First-principles data

Calculations on diffusion of the pair of substitutional W and a vacancy on Ta sites in bulk WC-type TaN with r2SCAN (remark: not checked against measurements; not relaxed in its magnetic state) yield an E_m of 3.90 eV.
With PBEsol ΔSCF on r²SCAN+rVV10 geometries, we obtain for a C atom (in C2H5Zn; bonded to 3 H and C) of the adsorbed product of the step N-H* + ZnEt2 → N-ZnEt* + C2H6 on TiN(111), with a full layer of NH in the places of the next N (coverage 1.08 per nm²) (remark: its lab check passed, but had no case like this; an idealized termination; the product may have lower forms; the hole is probably overscreened in this small cell) a C 1s BE (vs. E_F, one-point calibration to experiment) of 285.75 eV.
Calculations on a surface Cu atom (bonded to H and 8 Cu; level with the adsorbate-free surface's top heavy atom; one of 3 alike) beside the adsorbed product of the step N2H4 → NHNH2* + H* (N2H4 dissociates at a bond to H) on uncovered (100) face of copper (adsorbate coverage of 0.99 per nm²) with PBEsol ΔSCF on r²SCAN+rVV10 geometries (remark: the product may have lower forms) yield a Cu 2p3/2 BE (vs. E_F, one-point calibration to experiment) of 932.71 eV and a Cu 2p3/2 chemical shift referenced to the substrate's own Cu 2p3/2 line of -0.11 eV.
Calculations on an O atom (neighbours Zn at 1.90 Å (which has 3 O), Zn at 1.90 Å (4 O), In at 2.06 Å (6 O); 3.2 Å from the defect) at an O vacancy with one H 3.2 Å away (charge -1; as H on metal; the missing O was bonded to 1 In, 1 Ga and 1 Zn; the metals nearest to the vacant site are In at 1.7 Å, In at 2.0 Å, In at 2.3 Å, Zn at 2.3 Å and Zn at 3.7 Å) in a-In–Ga–Zn–O with cation ratio In:Ga:Zn = 5:1:6 with LAK ΔSCF on r²SCAN geometries (remark: not checked against measurements; a learned potential made the glass; the structure isn't a minimum in HSE06; metals trap two of the electrons, and in HSE06 such forms are almost never as stable as charge +1; without the cell's charged background, about 0.2 eV higher per unit of positive charge) yield an O 1s core-level shift (CLS) from the mean O binding energy in the pristine film of -0.37 eV.
Calculations on the (In_Hf + Zr_Hf) complex in monoclinic HfO2 [P21/c] (charge +1, spin 1, about C1 symmetry, nucleus: In with 6 O at 2.08 to 2.33 Å, part of the defect, 2.2 Å from the atom with the most spin) with r²SCAN on HSE06 geometries (remark: the isotropic part lacks core polarization) yield an A_iso(¹¹⁵In) of -105 MHz and a b(¹¹⁵In) (A∥ = a + 2b) of 1.53 MHz.
With r²SCAN+rVV10, we obtain for the band of the O-H stretch of weakly hydrogen-bonded OH bonded to Si (mixed with the O-H stretch of hydrogen-bonded OH bonded to Hf; one mode per cell) at the reacting site after the step O-HfBr3* + H2O → O-HfBr2(OH)* + HBr (earlier: HfBr4 binds at O-H and loses Br as HBr) on α-cristobalite SiO2(101) with a single-silanol density of 4.9 nm⁻² (in-plane cell area of 1.6 nm²) (remark: such values missed their lab check in r2SCAN+rVV10; the product may have lower forms; rough for a hydrogen-bonded group) an anharmonic vibrational frequency in the Morse approximation of 3456 cm⁻¹.
Calculations on a Cl atom (bonded to Al of the surface) of reacted SiH2Cl2 (split into ClH2Si (on O) and Cl (on Al)) on bare amorphous Al2O3 substrate (adsorbate coverage of 0.90 per nm²) with r²SCAN ΔSCF on r²SCAN+rVV10 geometries (remark: its lab check passed, but had no case like this; one small patch, and a learned potential made the glass; other products may be lower) yield an E_B(Cl 2p3/2) (adsorbate-free surface E_vac = 0, calibrated to one experimental line) of 204.34 eV.
With r²SCAN on r²SCAN+rVV10 geometries, we obtain for intact adsorbed ZrCl4 on F-terminated Si(100)-(2×1) (one F per dimer atom) (adsorbate coverage of 0.85 per nm²) (remark: at best metastable, as a reacted form is lower) an adsorbate-induced vacuum level shift relative to the adsorbate-free surface of 0.02 eV.
Calculations on an O atom (neighbours Ga at 1.85 Å (which has 5 O), Ga at 1.90 Å (3 O), Zn at 1.97 Å (5 O); 3.24 Å from the defect) at an O vacancy (charge 0; the missing O was bonded to 3 Ga; nearest metals Ga at 1.5 Å, Ga at 1.7 Å, Ga at 2.9 Å, Ga at 3.0 Å and Zn at 3.5 Å) in amorphous Ga-Zn oxide (Ga:Zn = 5:1) with r2SCAN (remark: such values missed their lab check; a learned potential made the glass) yield a ¹⁷O QCC (C_Q) of 5.78 MHz and an asymmetry parameter η of the electric field gradient tensor of 0.37.
Calculations on an O atom (bonded to 2 Ga and 1 Zn; 2.96 Å from the defect) at an O vacancy holding two H (charge +2; as one H on metal and a hydroxyl; the missing O was bonded to 2 Ga and 1 Zn; nearest metals Ga at 1.7 Å, Zn at 2.0 Å, Ga at 2.9 Å, Zn at 3.0 Å and Ga at 3.3 Å) in amorphous GaZnO_x (Ga/Zn = 1/5) with HSE06 on r²SCAN geometries (remark: such values missed their lab check; a learned potential made the glass) yield a ¹⁷O QCC (C_Q) of 5.17 MHz.
Calculations on the etch step ClF3(g) → ClF2 (near the surface, with no covalent bond to it) + F (on 1 Se), where the ClF2 is held as an anion (ClF3 breaking its Cl-F bond) on monolayer MoSe2 (1.51 nm² cell) with transition-state theory on RPBE//r²SCAN+rVV10 (remark: not checked against measurements) yield a log10 of the reaction rate per free site in s⁻¹ from the gas phase at 1 Torr and 25 °C of 0.9, a log10 of the reaction rate per free site in s⁻¹ from the gas phase at 1 Torr and 250 °C of 1.5 and a log10 of the reaction rate per free site in s⁻¹ from the gas phase at 1 Torr and 600 °C of 2.0.
With PBEsol on HSE06 geometries, we obtain for the (O_N + Si_N) complex in β-N4Si3 [P63/m] (charge -1, spin 1/2, on the N site with 3 Si at a mean 1.74 Å and the N site with 3 Si at a mean 1.74 Å, about C1 symmetry, nucleus: N with 3 Si at 1.72 to 1.78 Å, 1.78 Å from the atom with the most spin) an isotropic ¹⁴N hfcc of 13.9 MHz, a nitrogen-14 anisotropic hyperfine parameter (A∥ − a)/2 of 1.74 MHz, a ¹⁴N NQCC of -2.04 MHz and an integrated spin magnetization in the atom's Voronoi volume of 0.041 electrons.
Calculations on Ag in place of Cu at the Σ = 5 (310) symmetric tilt grain boundary (tilt axis [001]) in θ-CuAl2 (one solute per 0.91 nm² of boundary area) with r2SCAN (remark: not checked against measurements) yield a min E_seg vs. substitutional solute in bulk CuAl2 (E_seg < 0: segregation favored) of -0.09 eV.
With HSE06 on r²SCAN geometries, we obtain for an O atom (bonded to 2 Ga and 1 Zn; 2.87 Å from the defect) at an O vacancy holding two H (charge 0; as two H on metals; the missing O was bonded to 2 Ga and 1 Zn; nearest metals Ga at 1.7 Å, Ga at 2.9 Å, Ga at 3.1 Å, Zn at 3.6 Å and Ga at 3.7 Å) in amorphous GaZnO_x (Ga/Zn = 1/1) (remark: such values missed their lab check; a learned potential made the glass; includes a lasting rearrangement of the glass; the sign means little, as η is near 1) a ¹⁷O QCC (C_Q) of 4.18 MHz.
Calculations on the reaction Hf-O + NH3 → Hf-NH2 + H-O of one molecule with one Hf-O bond in HfAl2O5 glass (for one 3.89 Å bond chosen for a low-energy transition state, attacked Hf bonded to 6 O, leaving O bonded to 1 Al and 2 Hf at 64°, 67° and 134° to that bond) with r²SCAN+rVV10 (remark: not checked against measurements; a learned potential made the glass; other bonds change too; the search is unsure in glasses with a metal; counted from a lower form of the glass) yield an energy of the molecular precursor state relative to the gas-phase molecule plus the empty glass of -0.60 eV.
With r²SCAN with semicore states, we obtain for a Zn atom (bonded to 4 O at 1.86 to 2.21 Å) in a-In–Ga–Zn–O with cation ratio In:Ga:Zn = 1:3:6 (pristine, quenched model 7) (remark: such values missed their lab check; a learned potential made the glass) a nuclear quadrupole coupling constant C_Q of ⁶⁷Zn of 33.8 MHz.
With r2SCAN, we obtain for the (As_N + B_Ga) complex in GaN (charge +2, C1 symmetry, local vibrational mode: the highest of 8) a harmonic wavenumber ν̃ of 922 cm⁻¹ and a mode wavenumber in the harmonic approximation (defect B as B-10 rather than B-11) of 950 cm⁻¹.
Calculations on an O atom (neighbours Ga at 1.82 Å (which has 4 O), Ga at 1.91 Å (4 O), Ga at 1.92 Å (4 O); 1.72 Å from the defect) at an O vacancy (charge +2; the missing O was bonded to 2 Ga and 1 Zn; nearest metals Ga at 1.8 Å, Zn at 2.3 Å, Ga at 2.4 Å, Ga at 3.1 Å and Ga at 3.1 Å) in amorphous GaZnO_x (Ga/Zn = 2/1) with HSE06 on r²SCAN geometries (remark: such values missed their lab check; a learned potential made the glass) yield a ¹⁷O QCC (C_Q) of 6.78 MHz and an asymmetry parameter η of the electric field gradient tensor of 0.09.
Calculations on monoclinic P21/c ZrO2 co-doped with La (6.25%) and Ta (6.25%) on the cation sublattice (on a (001) polar-phase template at -2% epitaxial strain, in its own energetically favored orientation, one Zr28La2Ta2O64 quasirandom configuration) with HSE06 on r²SCAN+rVV10 geometries (remark: not checked against measurements) yield an E_HOMO − E_HOMO(polar Pca2_1 film), anion-aligned of -0.05 eV and a conduction band minimum relative to that of the polar Pca21 film (aligned at the anions) of -0.15 eV.
With r²SCAN+rVV10, we obtain for the etch step *GaCl + HCl(g) → *GaCl-Cl + H (on 1 P), where Cl is shared with Ga (HCl splitting its H-Cl bond; once the site has reacted with 1 HCl) on bare GaP(110) (1.25 nm² cell) a ΔZPE of adsorption before reaction of 0.04 eV and a ZPE(product) − ZPE(separated reactants) of 0.08 eV.
Calculations on vacancy-mediated migration of Ga in cubic RuTi [Pm-3m] (Ti sublattice, paired with V_Ti, rich limits at the elemental references or the onset of spontaneous vacancy formation, other compounds not considered) with PBEsol on r²SCAN geometries (remark: the same calculation in r2SCAN missed its lab check; an upper bound; diffusion in real samples may be far faster) yield an activation energy for diffusion including vacancy formation in the ruthenium-rich limit of 5.05 eV and an activation energy for diffusion including vacancy formation in the titanium-rich limit of 6.56 eV.
Calculations on a Si vacancy with added H near the interface of Si3N4 on Si(001) (3.8 Å into the Si from interface 1) with r2SCAN (remark: one site in one model; the passivant doesn't stay bonded at the defect; this method missed its lab check) yield a d(Si-H), q = +1 of 1.486 Å, a harmonic Si–H stretching wavenumber in charge state +1 of 2122 cm⁻¹, an anharmonic Si-H stretch vibration wavenumber, q = +1 of 2021 cm⁻¹, a harmonic ω(Si-D) at charge state +1 of 1527 cm⁻¹ and an anharmonically corrected Si-D stretch wavenumber for charge state +1 of 1474 cm⁻¹.
Calculations on Pb on In's site in bixbyite In2O3 [Ia-3] (C2-symmetric In site, charge +1) with r2SCAN yield a minimum principal value of the onsite force-constant tensor Φ_ii of the lead atom of 17.4 eV/Å², a Pb self-force constant in the principal direction of intermediate stiffness of 21.7 eV/Å² and an on-site spring constant k_max of lead in the direction of greatest stiffness of 25.1 eV/Å².
With r²SCAN+rVV10, we obtain for layered hexagonal phase of AlN containing calcium at 16.7% and tin at 16.7% of the cation sites, constrained to stay flat (fully relaxed, single Al32Ca8Sn8N48 SQS) a cell volume per cation of 23.01 Å³ and an axial ratio c/a of 1.276.